Q: What does GAM give for orthorhombic Sc8BiSbTe6 (space group Immm) (remark: doubtful: it includes the strain energy of another functional's geometry)?
A: The energy of mixing from Sc4SbTe3 and Sc4BiTe3 in the Cmmm structure is 0.133 meV/atom.